Computed values

cubic NaBaSrO6I (space group F-43m) was studied in DFT (LDA) (remark: doubtful: the cell and its end members may not have kept one structure), where its E_mix (ref. NaBa2O6I and NaSr2O6I, both Fm-3m) equals 6.278 meV atom⁻¹.